Computed values

crystal & symmetry & functional & remark & bulk modulus B0 [GPa] \\
\hline
barium pernitride & #139 & PET-OMAD-S (machine-learned potential) & - & 64 \\
Ca3SnPb2Te6 & C2/m & PET-OMat-S (machine-learned potential) & - & 40 \\
In5NP2As2 & R3m & GGA-PBEsol & - & 66 \\
AlLuIn2Se5S & #1 & GGA-PBEsol & - & 70 \\
Y4NiCu3 & P4/mmm & PET-OMat-S (machine-learned potential) & - & 72 \\
Zn4AuCu3 & #123 & PET-MAD-S 1.6 (machine-learned potential) & - & 116 \\
GaAl2PAs2 & I-4m2 & GGA-PBEsol & - & 76 \\
In3Al2P4Sb & Imm2 & PET-OMAD-S (machine-learned potential) & - & 65 \\
MnCu2GeS2Te2 & #42 & SevenNet-l3i5 (machine-learned potential) & - & 63 \\
Zn2HgCdSe4 & #111 & MACE-MPA-0 (machine-learned potential) & - & 47 \\
Ga3Al2P4As & R3m & GFN1-xTB (tight binding) & - & 67 \\
Zn2Pt2IrNiTa2 & #21 & SevenNet-l3i5 (machine-learned potential) & - & 210 \\
BaSbAs & #11 & GGA-PBEsol & - & 25 \\
La2AsSe & R-3m & GGA-PBEsol & - & 74 \\
KCsS & #131 & GGA-PBEsol & - & 17 \\
LaNiRuGe2 & I-4m2 & HSE & - & 123 \\
Hg4MgSTe4 & #44 & GGA-PBEsol & - & 43 \\
ordered Sc0.6Ga0.4N & #12 & GGA-PBEsol & - & 214 \\
CoIrZrMg & #216 & GGA-PBEsol & - & 169 \\
Sc5InN6 & P2/m & MACE-MPA-0 (machine-learned potential) & - & 188 \\
Cd5HgS3Se3 & #156 & Stillinger-Weber (force field) & - & 58 \\
PtIrNiNb & #47 & GGA-PBEsol & - & 284 \\
Ga5P3AsSb & #160 & GGA-PBEsol & - & 71 \\
Ti2FeLiO6 & #146 & Hartree-Fock & not the ground state & 185 \\
SrAgZn2Sn & Imm2 & PET-MAD-S 1.6 (machine-learned potential) & - & 52 \\
ordered Ba0.8Ca0.2Se & #166 & GGA-PBEsol & - & 42 \\
Hf3Se4Te2 & P3m1 & rVV10 & - & 32 \\
Ca2Rb2PAs & #99 & PET-OMat-S (machine-learned potential) & - & 21 \\
AlScSi2O7 & #5 & MACE-MPA-0 (machine-learned potential) & - & 167 \\
NbTi2Zr3N6 & #12 & GGA-PBEsol & - & 284 \\
Zn2Hg2Se3Te & #115 & Stillinger-Weber (force field) & - & 56 \\
Pt2AgB & R3m & PET-OMat-S (machine-learned potential) & - & 139 \\